{"formula": "Sc4As3S", "sg": "Cmmm", "xc": "r2SCAN", "ρa(300 K) [μΩ-cm]": 17, "ρ (I ∥ b) at room temperature [μΩ-cm]": 16, "resistivity parallel to c at room temperature [μΩ-cm]": 17}
{"formula": "Nb12MoO33 (niobium molybdenum oxide)", "sg": "P1", "xc": "r2SCAN", "remark": "without LO-TO splitting", "ω_max(Γ) [cm⁻¹]": 1008}
{"formula": "strontium manganese pyrophosphate (SrMnP2O7)", "sg": "P21/c", "xc": "r²SCAN+U", "frequency of the highest phonon mode [cm⁻¹]": 1194, "highest LO phonon frequency at Γ [cm⁻¹]": 1194, "average phonon frequency [cm⁻¹]": 470, "Debye temperature θD from the average phonon frequency [K]": 901, "largest phonon band gap [cm⁻¹]": 173, "vibrational zero-point energy [meV atom⁻¹]": 87.4}
{"formula": "double perovskite Sr2CoUO6", "case": "at 600 K", "xc": "r²SCAN+U", "cubic-to-harmonic force ratio in percent at classical thermal displacements": 20, "four-phonon percentage of the total scattering rate of heat-carrying phonons": 12, "100 × κC/(κP + κC)": 32}
{"formula": "AgCuGa2O4 (silver copper gallium oxide)", "sg": "P-6m2", "xc": "r2SCAN", "√⟨u²⟩ per Cartesian component for Ag at 298 K [Å]": 0.086, "√⟨u²⟩ per Cartesian component for Cu at 298 K [Å]": 0.099, "√⟨u²⟩ per Cartesian component for Ga at 298 K [Å]": 0.065, "√⟨u²⟩ per Cartesian component for O at 298 K [Å]": 0.070}
{"formula": "ordered Mg0.2Hg0.8S", "sg": "I-4m2", "xc": "HSE06 with spin–orbit coupling", "ni(600 K) [cm^-3]": 2.3e+15, "ni(900 K) [cm^-3]": 9.7e+16}
{"formula": "CdInSbTe", "sg": "R3m", "xc": "HSE06 with spin–orbit coupling", "intrinsic Seebeck coefficient at room temperature [uV/K]": -596, "intrinsic Seebeck coefficient at 600 K [uV/K]": -339, "intrinsic Seebeck coefficient at 900 K [uV/K]": -231}
{"formula": "ordered Rb0.5Li0.5NH2", "sg": "Pnma", "xc": "r²SCAN+rVV10", "remark": "without LO-TO splitting", "ω_max(Γ) [cm⁻¹]": 3446}
{"formula": "NbSiO4", "sg": "I41/amd", "xc": "HSE06", "ion-clamped dielectric constant": 4.11, "refraction index": 2.03, "birefringence δ": 0.111, "normal-incidence reflectivity from ε∞": 0.115, "high-frequency polarizability α∞ [Å³ per formula unit]": 7.78}
{"formula": "Zr5Te4 (zirconium telluride)", "sg": "I4/m", "xc": "r2SCAN", "plasma frequency [eV]": 2.5, "root-mean-square Fermi velocity [×10⁶ m/s]": 0.30, "electronic density of states N(EF) for both spin directions [per eV per atom]": 0.67, "EPC constant λ": 0.43, "λtr": 0.45, "median phonon energy weighted by α_tr²F(ω)/ω [meV]": 15}
{"formula": "Th2S3-type titanium(III) oxide", "xc": "r²SCAN+U", "formation energy relative to the convex hull [meV atom⁻¹]": 63, "theoretical density [g cm⁻³]": 5.17, "measured": "Ti2O3 (corundum type, R-3c): density = 4.58 g/cm³ (298 K)"}
{"formula": "Zn3Al2S6", "sg": "R3", "case": "at 300 K", "xc": "r2SCAN", "frequency at 50% cumulative lattice thermal conductivity [cm⁻¹]": 41, "frequency at 90% cumulative lattice thermal conductivity [cm⁻¹]": 84}